DFT results

formula  case  functional  remark  energy relative to the separated atoms at R = 1.4 Å [eV]  energy relative to the separated atoms at R = 1.5 Å [eV]  energy relative to the separated atoms at R = 1.6 Å [eV]
an isolated pair of neutral C and Hf atoms  lowest electronic state found, relative to the separate atoms  scalar-relativistic LDA  not checked against measurements; lacks spin-orbit coupling, which matters here  -1.226  -3.744  -5.178